First-principles data

rhombohedral AgBi₂Te₄ [#166]; DFT (r2SCAN); density 7.66 g/cm³; energy above competing phases 51 meV/atom; cohesive energy 2.52 eV/atom; states at Fermi level 0.74 per eV per atom